Calculated properties

Ca₅Ir₃O₁₂ (space group No. 189), Ir-site In (In_Ir), on 1 of 6 sublattice sites / hybrid DFT (HSE06) / near-Fermi-level density of states (DOS, window half-width ≈ 0.4 eV): 0.268 states/eV per atom
Ta₂Mo₃CrC₆ (space group No. 156), C-site B (B_C) (site 1 of 6), on 1 of 24 sublattice sites / DFT (r2SCAN) / near-Fermi-level density of states (DOS, window half-width ≈ 0.4 eV): 0.460 states/eV per atom
Ta₄AlC₃ MAX phase, Al-site Zr (Zr_Al), dopant: Zr, 25% / DFT-PBEsol / near-Fermi-level density of states (DOS, window half-width ≈ 0.4 eV): 0.354 states/eV per atom
NbTi₂Si₃C₆ (space group No. 156), neutral missing Si atom (v_Si) (site 2 of 3), 48-atom supercell / DFT (r2SCAN) / near-Fermi-level density of states (DOS, window half-width ≈ 0.4 eV): 0.125 states/eV per atom
TiCo₃Al₂ (space group No. 65), neutral missing Al atom (v_Al) (site 2 of 3), 36-atom supercell / DFT (r2SCAN) (remark: doubtful) / near-Fermi-level density of states (DOS, window half-width ≈ 0.4 eV): 0.384 states/eV per atom / DOS spin polarization near EF: 41.08 % / M_tot per cell: 4.267 μ_B / maximum atom-resolved spin moment: 0.918 μ_B
MgRuFeP₂ (space group No. 119), Ru-site Ni (Ni_Ru), on 1 of 5 sublattice sites / DFT-PBEsol / near-Fermi-level density of states (DOS, window half-width ≈ 0.4 eV): 0.517 states/eV per atom
Ti₂Pt₉Ge (space group No. 123), Pt-site Cu (Cu_Pt) (site 1 of 4), on 1 of 18 sublattice sites / DFT-PBEsol / near-Fermi-level density of states (DOS, window half-width ≈ 0.4 eV): 0.582 states/eV per atom
GdAu2Si2 (space group P4/nmm) / TASK / near-Fermi-level density of states (DOS, window half-width ≈ 0.4 eV): 0.260 states/eV per atom / DOS spin polarization near EF: 1.09 % / maximum atom-resolved spin moment: 6.814 μ_B